r2SCAN run on Cd₂MgP₂ in P-3m1, No. 164 finished: heavier-carrier mean m* = 0.54 m₀
r2SCAN run on TiK₂TeO₆ in Fm-3m, No. 225 finished: heavier-carrier mean m* = 1.86 m₀, ⟨m*⟩(heavier carrier)/⟨m*⟩(lighter carrier) = 4.15
r2SCAN run on GaBaSbO in Pmc2₁, No. 26 finished: heavier-carrier mean m* = 0.34 m₀
r2SCAN run on tetragonal TlSe finished: heavier-carrier mean m* = 0.52 m₀
r2SCAN+rVV10 run on CaNa₂SbH in P4/mmm, No. 123 finished: heavier-carrier mean m* = 0.46 m₀, e–h directional contrast = 1.6
r2SCAN run on leiteite ZnAs₂O₄ finished: heavier-carrier mean m* = 3.63 m₀, ⟨m*⟩(heavier carrier)/⟨m*⟩(lighter carrier) = 3.38
r2SCAN+rVV10 run on CaCsI₃ in P6₃/mmc, No. 194 finished: heavier-carrier mean m* = 1.17 m₀, ⟨m*⟩(heavier carrier)/⟨m*⟩(lighter carrier) = 1.47
r2SCAN run on BaSbO3 in Fm-3m finished: heavier-carrier mean m* = 0.62 m₀
r2SCAN run on Cu₂Li₄SbAs in I-42d, No. 122 finished: heavier-carrier mean m* = 0.39 m₀
r2SCAN run on TlCuZrSe3 in Cmcm finished: heavier-carrier mean m* = 0.70 m₀
r2SCAN run on AuAgBa₃O₅ in C2/c, No. 15 finished: heavier-carrier mean m* = 4.55 m₀
r2SCAN+rVV10 run on AlSb in F-43m finished: heavier-carrier mean m* = 0.38 m₀